At the ωB97X-D3(BJ) level, the gas-phase protolysis of Ir(hfac)(CO)2 by HCl to IrCl(CO)2 + H(hfac) (Hhfac: hexafluoroacetylacetone (enol), hfac: hexafluoroacetylacetonate) shows a R_Ir–O (reacting bond in reactant 1) of 2.05 Å, a Mayer bond order in reactant 1 of the Ir–O bond involved in the reaction of 0.88, a Hirshfeld atomic charge on iridium in reactant 1 of 0.10 e, a length of the reacting H–Cl bond in the second reactant of 1.28 Å and a H–Cl Mayer bond order in the second reactant (reacting bond) of 0.99. At the PBEsol on r2SCAN geometries level, vacancy-mediated Ir diffusion in Mo3Si (Pm-3n) (on Mo's site, paired with a vacancy of Mo) (remark: not checked against measurements) shows a solute–vacancy binding energy (positive = attractive) of 0.84 eV. At the BEEF-vdW on rev-vdW-DF2 geometries level, an ordered monolayer of the phosphonic acid C11H25O4P (R-PO(OH)2 → RPO3H* + ½ H2, R = 11-hydroxyundecyl) on clean Ni(111) (4.81 molecules per nm², 1 per cell) (remark: not checked against measurements) shows an average reaction energy per adsorbate (uncoated surface and gas as reference, negative = favourable) of -1.89 eV and a surface work function prior to functionalisation of 5.28 eV. According to PBE0-D3(BJ)//ωB97X-D3(BJ), the gas-phase dissociative electron attachment e⁻ + Zr(NMe2)3(SMe) → Zr(NMe2)3 + SMe⁻ (remark: not checked against measurements) has a reaction threshold energy from thermochemistry at 0 K of 2.08 eV. According to DD-RSH-CAM, Cr on Bi's site in rhombohedral Bi2Se3 (R-3m) (remark: spin-orbit coupling matters here, and is left out; less sure for a partly filled d or f shell; this method missed its lab check) has a charge-state transition level (0/1-) referenced to the VBM of 0.49 eV and a charge-state transition level (0/1-) under the CBM of 0.26 eV. At the r2SCAN molecular dynamics level, the recoil ejection of Si from the surface of 4H-SiC(000-1), with one H on each top C atom (kick along the outward normal to the Si atom, which has 4 Si-C bonds to the surface and lies 1.70 Å below the highest atom, 0.98 nm² cell at 0 K, one trajectory after a recoil of 17.81 eV) shows a ΔE_pot at 4.98 fs of 2.21 eV, a ΔE_pot at 10.49 fs of 4.26 eV, a ΔE_pot at 15.54 fs of 5.18 eV, a ΔE_pot at 22.23 fs of 8.30 eV, a ΔE_pot at 30.23 fs of 10.76 eV and a ΔE_pot at 39.55 fs of 13.62 eV. At the r2SCAN level, an O atom (neighbours In at 2.07 Å (which has 3 O), Zn at 2.20 Å (4 O), In at 2.21 Å (6 O), In at 2.21 Å (6 O); 3.89 Å from the defect) at an O vacancy holding one H (charge 0; as H on metal; the missing O was bonded to 3 In; nearest metals In at 2.1 Å, In at 2.2 Å, In at 2.8 Å, In at 2.9 Å and In at 3.5 Å) in amorphous In-Zn oxide (In:Zn = 2:1) (remark: a learned potential made the glass; the structure isn't a minimum in HSE06; this form is never the stable one in HSE06) shows an integrated s spin density within the atom's PAW sphere of 0.005 electrons and a p component of the local spin magnetization in the PAW sphere of 0.079 electrons. At the r2SCAN ΔSCF on HSE06 geometries level, a Si atom (bonded to 1 H at 1.49 Å and 3 O at 1.62 to 1.64 Å; bonded to the added H; 1.5 Å into the amorphous HfO2 from the SiO2/HfO2 interface nearest the channel's upper face) at an O vacancy with added H (charge +1; at the SiO2/HfO2 interface nearest the channel's upper face) in a stack of La-doped HfO2/SiO2 on Si(001) (remark: atoms' shifts narrowly missed their lab check; one small model of the interface; includes a wider rearrangement of the stack; atoms move off their sites; a final state kept from drawing electrons into an empty level; the frozen core made Si's shifts 12% too large in test molecules; includes this model's interface dipole) shows a Si 2p core-level shift relative to the mean binding energy inside defect-free Si of 2.85 eV. At the r2SCAN+rVV10 level, Ca and Zr co-doped wurtzite GaN (16.7% and 16.7% of cation sites, respectively) ((0001) film at 0% biaxial strain, one quasi-random Ga32Ca8Zr8N48 cell) (remark: this method missed its lab check) shows an ordinary component of the high-frequency dielectric tensor, E ⊥ c of 5.96 and an extraordinary component of the high-frequency dielectric tensor, E ∥ c of 6.06. At the transition-state theory with Eckart tunneling on PBE0-D3(BJ)//ωB97X-D3(BJ) level, the gas-phase protolysis W(OH)2Cl4 + H2O → W(OH)3Cl3 + HCl (remark: the same calculation in ωB97M-V missed its lab check on rates) shows a log10 rate constant (cm3 molecule-1 s-1, 100 °C, high-P limit) of -23.5, a log10 rate constant (cm3 molecule-1 s-1, 200 °C, high-P limit) of -21.5, a log10 rate constant (cm3 molecule-1 s-1, 300 °C, high-P limit) of -20.2 and a log10 rate constant (cm3 molecule-1 s-1, 400 °C, high-P limit) of -19.2. At the r2SCAN-D4//ωB97X-D3(BJ) level, the gas-phase dissociative electron attachment e⁻ + WOF4(NHMe2) → WF4(NHMe2)⁻ (as loosely held pieces) + O (remark: not checked against measurements) shows a reaction threshold energy from thermochemistry at 0 K of 6.47 eV. At the PBEsol level, the band of the rock of CH3 bonded to C (mixed with the twist of CH2 bonded to C and Ir; the lower in wavenumber of 2 such; 2 modes per cell) at the reacting site before the step Et* + H* → C2H6 (earlier: C2H6 dissociates at a bond to H) on clean Ir(111) (1.0 nm² cell) (remark: not checked against measurements) shows an absolute IR intensity A per cell (E-field perpendicular to the surface) of 2.7 km/mol. At the r2SCAN ΔSCF on r2SCAN+rVV10 geometries level, a surface O atom (bonded to 3 Hf, and to Ge of the adsorbate; 1.3 Å below the adsorbate-free surface's top heavy atom) beside reacted GeCl4 (split into Cl3Ge (on Hf and O) and Cl (on Hf)) on OH-terminated m-HfO2(-111) (terminal OH: 2.3 nm⁻², bridging OH: 2.3 nm⁻²) (coverage 0.76 per nm²) (remark: its lab check passed, but had no case like this; other products may be lower) shows an O 1s binding energy (referenced to the vacuum level of the adsorbate-free surface, calibrated to one measured line) of 535.11 eV, a binding energy offset of the oxygen 1s photoemission peak from the substrate's own peak of -0.09 eV, an initial-state term of ΔEB(O 1s) relative to the substrate line of -0.02 eV and a screening component of the substrate-referenced oxygen 1s binding-energy shift of -0.07 eV. At the r2SCAN molecular dynamics level, one impact of a neutral 25 eV Ar atom on α-quartz SiO2(0001) with 9.7 geminal silanols per nm², after adding 2.8 HF per nm² (incident along the normal, on a line that passes 1.49 Å from H 2.4 Å above the top and 1.65 Å from O 1.6 Å above the top, slab at 0 K, depths below the host's highest atom, negative above it) (remark: the total energy wasn't well conserved; one trajectory, not a mean) shows an E_kin,proj(t = 1.2 fs) of 25.03 eV, an E_kin,proj(t = 7.1 fs) of 25.01 eV, an E_kin,proj(t = 13 fs) of 24.70 eV, an E_kin,proj(t = 18.9 fs) of 23.26 eV, an E_kin,proj(t = 25 fs) of 20.63 eV and an E_kin,proj(t = 31.5 fs) of 17.59 eV. According to one-shot HSE06 on r2SCAN+rVV10 orbitals and geometries, a freestanding (110)-oriented rutile TiO2 (P42/mnm) film 6 cation layers thick (2×1 cell, bare, doped with 2 Sc for Ti and 1 O vacancy per 38 Å² cell, dopants in the outermost cation layer) (remark: the same calculation in r2SCAN+rVV10 missed its lab check) has a segregation energy relative to the film centre, negative if favourable of -0.268 eV per Sc. According to harmonic transition-state theory on rev-vdW-DF2, the surface reaction between Al(CH3)3* and WOF4* giving Al(CH3)3F* and WOF3* on tungsten (110) (remark: this method missed its lab check on barriers; further bonds break past the saddle) has a log10(kf/s⁻¹) at 200 °C, per site at unit coverages of 10.2, a log10(kf/s⁻¹) at 300 °C, per site at unit coverages of 10.6 and a log10(kf/s⁻¹) at 400 °C, per site at unit coverages of 10.9. At the PBEsol on r2SCAN+rVV10 geometries level, an unsupported (110) nanosheet comprising 6 cationic layers of t-Hf0.5Zr0.5O2 (P42/nmc) (indexed on a 3.6 × 3.6 × 5.2 Å cell, Hf and Zr in alternate planes, with 1 × (O replaced by 2 Cl) on each face per 26 Å² cell) (remark: not checked against measurements; the film left that phase as it relaxed, and what it became depends on the search; the bare film is only metastable) shows a reaction energy ΔEr of the pristine film with HCl, releasing H2O, per O replaced by 2 Cl (negative if favourable) of -1.959 eV. According to r2SCAN+rVV10, a surface Ni atom (bonded to 4 Si, and to Zr of the adsorbate; 0.1 Å below the adsorbate-free surface's top heavy atom) beside intact adsorbed Zr(NEtMe)4 on bare, unpassivated NiSi(010) (space group No. 62, Pnma setting, b shortest) (coverage 0.44 per nm²) (remark: the thin slab distorts; the surface is metastable, as it has a lower form; partly dissociated, with a bond stretched by over 18%) has a min. Ni-Si bond distance of 2.21 Å, a max. Ni-Si bond distance of 2.36 Å and a Ni–Zr bond length to the adsorbate of 2.99 Å. At the LDA level, wurtzite ZnS with Ca on 33.3% of the cation sites (stress-free, one quasi-random Zn32Ca16S48 cell) (remark: not checked against measurements) shows an ε11^S (static, ⊥ c) of 10.26, a static dielectric constant parallel to c at constant strain, ε∥^S of 11.48, an ordinary component of the high-frequency dielectric tensor, E ⊥ c of 5.70 and an extraordinary component of the high-frequency dielectric tensor, E ∥ c of 5.81. According to r2SCAN+rVV10, Pb/1H-WS2 free-standing monolayer with two adjacent top-face S monovacancies (one Pb atom) (where it lands from below) has a Pb Bader charge of 0.69 e, a Hirshfeld magnetic moment of Pb of 0.68 μ_B, a total magnetisation of 0.0 μ_B and a nearest-neighbour Pb–S distance of 2.74 Å. At the r2SCAN+rVV10 with HSE06 band edges level, a P-on-Al substitution (P_Al) in ordered AlSb0.5As0.5 (P-4m2) (an ordered alloy) (remark: spin-orbit coupling matters here, and is left out) shows a charge-state transition level (2+/1+) referenced to the VBM of 0.31 eV, a charge-state transition level (2+/1+) under the CBM of 1.02 eV, a charge-state transition level (1+/0) referenced to the VBM of 0.71 eV and a charge-state transition level (1+/0) under the CBM of 0.62 eV. At the r2SCAN-D4/SMD//B3LYP-D4 level, Ge-Si bond breaking by H2O in the water-solvated GeH2(SiH3)-SiH3 cluster model of SiGe (4 further explicit waters, in pure water, direct path with no adduct) (remark: this method missed its lab check; a structure keeps a stray imaginary mode; ωB97M-V's barriers for Ge and SiGe are far above those from measured etch rates) shows a maximum Gibbs energy rise from the reactants or any minimum to a later transition state at 25 °C of 199.5 kJ/mol and a log10 of the per-bond transition state theory rate in s⁻¹ at 25 °C in pure H2O of -22.2. At the r2SCAN+rVV10 level, the reaction Zr-O + NH3 → Zr-NH2 + H-O of one molecule with one Zr-O bond in vitreous ZrSiO4 (at one 2.24 Å bond picked as typical, with the attacked Zr bonded to 6 O, and the leaving O to 1 Si and 2 Zr at angles of 106° and 129° to the bond, at the transition state) (remark: a learned potential made the glass; other bonds change too; the attacked bond doesn't fully break) shows a net Bader charge of the zirconium atom under attack of 2.62 e, a Bader charge q(O) of the leaving atom of -1.44 e, a Bader charge of the nitrogen from the molecule of -1.50 e and a partial charge (Bader) on the transferred H of 0.60 e. According to optB88-vdW//rev-vdW-DF2, the reaction SiCl2I* → SiCl2* + I* on Si-terminated Mo5Si3(110) (remark: the same calculation in rev-vdW-DF2 missed its lab check; the saddle is mainly another motion than the bond's breaking) has an energy barrier for the surface reaction from the adsorbed initial state of 0.11 eV.